Calculated properties

With DFT (r2SCAN), we obtain for orthorhombic TiP2 (space group #62) a total magnetic moment per atom of 0.0 μB per atom.
Calculations on hexagonal ThPbF6 (space group #190) with hybrid DFT (HSE06) yield a theoretical energy gap of 6.3 eV.
Calculations on monoclinic CoCaO3 (space group #14) with r²SCAN+U yield a formation energy of -1.9 eV/atom.
With r²SCAN+U, we obtain for rhombohedral MnCaF6 (space group #148) a volume of 14 Å³/atom.